Calculated properties

A15 Nb$_{3}$Sn(210) surface [Pm-3n] by r²SCAN → surface energy 2.0 J m⁻²
RbRu2S2 [I4/mmm] by r2SCAN+rVV10 → compression modulus 74 GPa